Zr$_{3}$C$_{2}$ in C2/m was studied in GGA-PBEsol, where its PBEsol orientation-averaged coefficient of linear thermal expansion α at 300 K in the full quasiharmonic approximation equals 5.1 ×10⁻⁶ K⁻¹ and its PBEsol percentage of the other modes' thermal expansion cancelled at 300 K by phonons that stiffen on expansion equals 0.0 %.